Crystal & Symmetry & Functional & Result \\
\hline
Cu$_{8}$Si & #139 & PET-OMat-S (machine-learned potential) & V/N 12 Å³/atom \\
NaCrF$_{6}$ & #148 & MVS & density of states within about 0.4 eV of the Fermi energy 0.520 states/eV per atom; spin polarization around the Fermi energy 100 %; maximum spin magnetic moment on a single atom 1.079 μB \\